Computed values

The etch step (*O)3Hf(OH) + HF(g) + H2O(g) → (*O)3HfF + H2O(g) + H2O(g) (HF replacing OH, with H2O as the proton's relay; Hf in place of the reacting Si atom) on α-cristobalite SiO$_2$(101) slab terminated by 4.9 single Si–OH groups per nm² of surface (in-plane cell area of 1.63 nm²) was studied in r2SCAN+rVV10, where its length of the new Hf-F bond in the product equals 1.91 Å. A Si dangling bond (backed by three O) (charge 0; spin moment 1 μB; 4.3 Å into the amorphous SiO2 from the interface; nearest its centre are Si at 0.0 Å, O at 1.6 Å and O at 1.6 Å) in a stack of SiO$_2$/Si(110) stack was studied in PBEsol on HSE06 geometries (remark: atoms' shifts narrowly missed their lab check; one small model of the interface), where its initial-state O 1s binding-energy shift caused by the defect (one atom 4.2 Å from the defect's centre) equals 0.00 eV.